Calculated properties

Crystal; Space group; Functional; Remark; Ratio of bulk to shear moduli (K/G); Longitudinal acoustic velocity [km s⁻¹]; Transverse sound velocity [km s⁻¹]; Average sound velocity [km s⁻¹]; Debye temperature TD [K]; Glass limit of κ_lat [W m-1 K-1]
C₈H₄ClN₂OTl; P2₁/c; r2SCAN+rVV10; -; 2.27; 2.71; 1.43; 1.60; 206; 0.58
LaZnAl6; P4/mmm; r²SCAN; metallic, and in good metals electrons carry most of the heat; 1.73; 5.84; 3.34; 3.71; 406; 0.94
VCoIrGa; F-43m; r²SCAN; -; 2.74; 5.37; 2.66; 2.99; 378; 1.1
Ni(IO3)2·4H2O; P21/c; r2SCAN+rVV10; -; 1.65; 3.64; 2.11; 2.34; 322; 0.93